Computed values

With r2SCAN+rVV10, we obtain for antipolar orthorhombic Pbca HfO$_2$ with a magnesium cation fraction of 3.12% and a compensating oxygen-vacancy concentration of 1.56% of O sites (on a (111) polar-phase template at +2% epitaxial strain, in its own energetically favored orientation, one Hf$_{31}$MgO$_{63}$ quasirandom configuration) an effective coordination number (ECN) of Mg of 5.8, an average first-shell bond length of Mg of 2.152 Å, an effective coordination number (ECN) of Hf of 6.7, an average first-shell bond length of Hf of 2.145 Å, an effective coordination number (ECN) of O of 3.4 and an average first-shell bond length of O of 2.144 Å. Calculations on the hydrogen-oxygen pair (H$_{i}$–O$_{i}$) in low quartz (SiO$_2$) (spin magnetic moments of 1 and 0 μB in charge states 0 and -1, respectively, metastable in charge state 0) with HSE06 (remark: such values missed their lab check) yield a Franck–Condon shift d$_{FC}$ in charge state 0, from the geometry of charge state -1 of 1.61 eV and a Franck–Condon shift d$_{FC}$ in charge state -1, from the geometry of charge state 0 of 2.44 eV.